DFT results

Task: estimate the GGA-PBEsol result for Sr$_{3}$Ge$_{2}$N$_{2}$ (P2$_{1}$/m).
Answer: signed spin polarisation of the current (majority +, minority −) 0.0 % and plasma frequency anisotropy ω$_{p}$,max/ω$_{p}$,mid 5.2

Task: estimate the a learned potential, Reuss's bound at 300 K, on a structure that the potential relaxed and DFT didn't result for RhIrAs (F-43m).
Answer: Reuss bulk modulus at 300 K from a machine-learning interatomic potential 231.7 GPa